Computed values

When Hf5GaSb3 (space group P63/mcm) is calculated with GGA-PBE, the formation energy is -0.54 eV per atom.

When CaMg$_{2}$Cu$_{3}$As$_{3}$ (space group P4/nmm) is calculated with HSE, the formation energy is -0.59 eV per atom.